{"compound": "Ag6Ni", "space_group": "R-3m, no. 166", "method": "PBEsol", "E_f [eV per atom]": 0.14}